First-principles data

At the HSE level, NiMoF6 (space group R-3) (-1.2% uniaxial strain along [0001]) shows a calculated min. direct gap of 2.335 eV, a largest atomic spin magnetic moment of 1.803 μB, an E_strained − E_unstrained of 0.379 meV atom⁻¹ and a σ_uniaxial (tensile > 0) of -0.720 GPa.
At the HSE06+D3(BJ) level, ZrTeS₂ (space group Pm) (under biaxial strain of +1% in the (001) plane) shows a calculated min. direct gap of 0.822 eV.
At the evGW0@r2SCAN level, LaSO (space group Cmce) shows a calculated min. direct gap of 4.114 eV.
At the HSE06+D3 level, alpha-carbon tetrafluoride (space group C2/c) shows a calculated min. direct gap of 11.90 eV.
At the WC level, SnPb₄Se₂Te₃ (space group Imm2) (under biaxial strain of +1.5% in the (010) plane) shows a calculated min. direct gap of 0.468 eV.
According to r2SCAN0, B₄PAsSb₂ (space group Amm2) has a calculated min. direct gap of 2.049 eV.
According to r2SCAN+D3(BJ), C10H8N2S2 (space group P21/c) (at 3 GPa) has a calculated min. direct gap of 2.794 eV.
At the B1WC level, AgCu2AsS4 (space group Pmn21) shows a calculated min. direct gap of 1.249 eV.
According to HSE, SnBa₂Te₃ (space group C2/c) has a calculated min. direct gap of 2.327 eV.
According to PBE0, PbSrTi2O6 (space group P4/mmm) (on the lattice of BaSrTi2O6) has a calculated min. direct gap of 4.102 eV.
According to GGA-PBEsol, cubic cesium lead bromide has a calculated min. direct gap of 1.423 eV.
According to HSE06+D3, GeH3Cl (space group Cmc21) has a calculated min. direct gap of 6.284 eV.
According to r²SCAN, BaC2 (space group C2/m) (on the lattice of CaC2) has a calculated min. direct gap of 1.514 eV.
At the r2SCAN+D3(BJ) level, Hf3TiO8 (space group Pm-3m) shows a calculated min. direct gap of 1.990 eV.
According to HSE06+D3, O1-NiO2 (space group P-3m1) (+0.8% uniaxial strain along [1-100]) has a calculated min. direct gap of 2.791 eV, an E_strained − E_unstrained of 0.750 meV atom⁻¹ and a σ_uniaxial (tensile > 0) of 2.930 GPa.
At the TASK level, Ba2ZnSeO6 (space group R-3m) shows a calculated min. direct gap of 2.522 eV.
According to MGGAC, In₃SiCP₂N (space group Pm) has a calculated min. direct gap of 0.557 eV.
According to r2SCAN+D3(BJ), GaIn₃TeSe₂S (space group P2/m) (+2.25% shear deformation between [100] and [010]) has a calculated min. direct gap of 0.721 eV.
At the HSE level, GaRbP (space group C2/m) shows a calculated min. direct gap of 1.501 eV.
According to PBEsol0, LiRbGeF₆ (space group P312) (+3% (11-20) biaxial strain, out-of-plane dimension fixed) has a calculated min. direct gap of 9.246 eV and a median optical transition energy E_med of 19.23 eV.
According to TASK, Al₄Ga₃InN₈ (space group P3m1) (at a pressure of 12 GPa) has a calculated min. direct gap of 2.500 eV.
At the DSH level, C₆H₆N₂O₂ (space group Pna2₁) (at a pressure of 2 GPa) shows a calculated min. direct gap of 5.346 eV.
At the GW (G₀W₀@r2SCAN) level, Zn₂Cd₄S₃Te₃ (space group Cm) (under biaxial strain of +1% in the (001) plane) shows a calculated min. direct gap of 1.157 eV.
At the M05 level, TlAsP2S6 (space group P21) shows a calculated min. direct gap of 3.918 eV.
At the PBEsol0 level, Cu6TaVTe8 (space group P-4m2) (+3% biaxial strain in the (110) plane) shows a calculated min. direct gap of 2.327 eV.
According to r2SCAN0, orpiment (arsenic trisulfide) (under biaxial strain of +2% in the (010) plane) has a calculated min. direct gap of 3.892 eV. In experiments on unstrained As2S3 (phase not stated), the smallest direct gap is 2.9 eV (single crystal, 10 K, strong direct-transition edge, optical absorption).
According to N12, wurtzite-derived Mg₂PN₃ has a calculated min. direct gap of 4.638 eV.
At the HSE level, Al₄In₂As₃P₃ (space group P3m1) shows a calculated min. direct gap of 1.873 eV and a m_h* (harmonic average over directions) of 0.296 m0.
At the r2SCAN+rVV10 level, Sr2ZrHfO6 (space group Fm-3m) shows a calculated min. direct gap of 4.081 eV.
According to HSE12s, AlGa3Sn4O14 (space group P1) (on the lattice of AlGa3Ge4O14) (remark: doubtful: a control may not isolate what it is meant to, or may not be quite as described) has a calculated min. direct gap of 3.345 eV.
At the r2SCAN+D3(BJ) level, C2H10N2O5 (space group P21212) (+2.4% biaxial strain in the (100) plane) shows a calculated min. direct gap of 3.812 eV.
At the rev-vdW-DF2 level, wurtzite CdSe (space group P63mc) (+6.75% shear strain between [0001] and [11-20]) shows a calculated min. direct gap of 0.354 eV. In experiments on unstrained CdSe (P63mc), the band gap is 1.75 eV (298 K).